At the PET-OMAD-S (machine-learned potential) level, WRu2Ga intermetallic (space group P4/mmm) shows a G_VRH of 104.0 GPa, an isotropic Young's modulus in the Voigt–Reuss–Hill (VRH) scheme of 276.0 GPa, a C11 of 355.6 GPa, a C12 of 232.2 GPa, a C13 of 224.5 GPa and a C33 of 328.4 GPa.

At the PET-MAD-S 1.6 (machine-learned potential) level, Ag1 Ca1 In1 Mg1 Se4 (space group I-4) shows a G_VRH of 9.60 GPa, an isotropic Young's modulus in the Voigt–Reuss–Hill (VRH) scheme of 26.80 GPa, a maximum phonon frequency at Γ (simulation cell) of 279.5 cm^-1, a mixing energy relative to Mg2AgInSe4 and Ca2AgInSe4 in the I-42m structure of -4.915 meV per atom, a Voigt-Reuss-Hill Poisson ratio ν_VRH of 0.395 and a longitudinal sound speed in the polycrystalline material of 3.593 km/s.

According to PET-OMat-S (machine-learned potential), MnPdPt3Zn3 intermetallic (space group Pmmm) has a G_VRH of 60.02 GPa, an isotropic Young's modulus in the Voigt–Reuss–Hill (VRH) scheme of 160.1 GPa, a maximum phonon frequency at Γ (simulation cell) of 213.9 cm^-1, a mixing energy relative to MnPd4Zn3 and MnPt4Zn3 in the Pmmm structure of -11.19 meV per atom, a Voigt-Reuss-Hill Poisson ratio ν_VRH of 0.334 and a longitudinal sound speed in the polycrystalline material of 4.253 km/s.

At the PET-OMat-S (machine-learned potential) level, Sc2RhZn intermetallic (space group P4/mmm) shows a G_VRH of 43.24 GPa, an isotropic Young's modulus in the Voigt–Reuss–Hill (VRH) scheme of 113.0 GPa, a C11 of 147.5 GPa, a C12 of 70.48 GPa, a C13 of 81.36 GPa and a C33 of 120.3 GPa.